Calculated properties

compound; symmetry; system; functional; remark; result
MoGe2; Pnma; +1% uniaxial strain along [001]; r²SCAN+rVV10; -; N(E) within ~0.4 eV of EF 0.127 states/eV per atom
W3Mo5N8; C2/m; ε_[001] = -1%, uniaxial; r2SCAN; doubtful: the cell may not be fully relaxed; "N(E) within ~0.4 eV of EF 0.438 states/eV per atom; strain energy 1.813 meV/atom; σ (uniaxial, tension positive) -3.893 GPa"
Co3Al2GeO8; Imm2; -2.25% [100] uniaxial strain, lateral dimensions fixed; PBEsol; -; "N(E) within ~0.4 eV of EF 0.417 states/eV per atom; spin polarization near the Fermi level 4.39 %; largest on-site spin moment 2.177 μB; strain energy 3.957 meV/atom; σ (uniaxial, tension positive) -6.385 GPa"
PdNi7Ge4Si4; Pm; (001)-plane biaxial strain: +0.75%; rVV10; -; N(E) within ~0.4 eV of EF 0.326 states/eV per atom
CuO; -; freestanding sheet; MS2; -; N(E) within ~0.4 eV of EF 0.421 states/eV per atom
CdWMoO6; P-42_1m; -; rev-vdW-DF2; -; N(E) within ~0.4 eV of EF 0.410 states/eV per atom
CoNi3Si8; C2/m; (100)-plane biaxial strain: -1%; r2SCAN; -; N(E) within ~0.4 eV of EF 0.157 states/eV per atom
Ti3AlC2; P63/mmc; -; LDA; -; N(E) within ~0.4 eV of EF 0.339 states/eV per atom
FeZn13; C2/m; strained +3% in shear between [100] and [010]; PBE; -; N(E) within ~0.4 eV of EF 0.296 states/eV per atom
WHf5Cr2N8; Cm; -; PBEsol; not the ground state; "N(E) within ~0.4 eV of EF 0.414 states/eV per atom; spin polarization near the Fermi level -12.42 %; largest on-site spin moment 0.848 μB"
Ta4WZr2C7; Cm; lattice parameters set to Ta4WTi2C7 values; WC; -; N(E) within ~0.4 eV of EF 0.277 states/eV per atom
RuZrMo4N6; P3m1; -2% uniaxial strain along [1-100]; PBE; -; "N(E) within ~0.4 eV of EF 0.545 states/eV per atom; strain energy 4.672 meV/atom; σ (uniaxial, tension positive) -7.182 GPa"